When interstitial He in Na3CrO4 in P-42m is calculated with r2SCAN (remark: in a cell of 16 atoms, sensitive to the k-mesh), the He binding energy (one added atom) is -0.23 eV. When the point defect Heᵢ in Ca₄Hf₃Ta₂N₁₀ in C2/m, #12 is calculated with r2SCAN, the He binding energy (one added atom) is -0.43 eV, the relaxation volume of one He interstitial is 1.5 Å3 and the total magnetic moment of the cell with one extra He atom relative to the pristine cell is 0.00 μ_B. When interstitial He in TiPdPtAl7 in I4mm is calculated with r2SCAN (remark: in a cell of 20 atoms), the He binding energy (one added atom) is -1.38 eV and the relaxation volume of one He interstitial is 3.8 Å3. We ran r2SCAN on the point defect Heᵢ in α-quartz SiO₂ and found that its He binding energy (one added atom) is -0.52 eV and its relaxation volume of one He interstitial is 7.8 Å3. We ran r2SCAN on the point defect Heᵢ in anatase TiO₂ in I4₁/amd, #141 and found that its He binding energy (one added atom) is -1.16 eV, its relaxation volume of one He interstitial is 2.6 Å3 and its total magnetic moment of the cell with one extra He atom relative to the pristine cell is 0.00 μ_B. When the point defect Heᵢ in Sc₂Hf₅Ti₂N₁₀ in C2/m, #12 is calculated with r2SCAN (remark: in a cell of 38 atoms), the He binding energy (one added atom) is -0.73 eV and the relaxation volume of one He interstitial is 1.5 Å3. When interstitial He in Sc6Hf2WC8 in Cm is calculated with r2SCAN (remark: in a cell of 17 atoms), the He binding energy (one added atom) is -0.66 eV and the relaxation volume of one He interstitial is 2.6 Å3. When interstitial He in Sc2Ru in I4/mmm is calculated with r2SCAN, the He binding energy (one added atom) is -1.53 eV, the relaxation volume of one He interstitial is 5.9 Å3 and the total magnetic moment of the cell with one extra He atom relative to the pristine cell is 0.00 μ_B.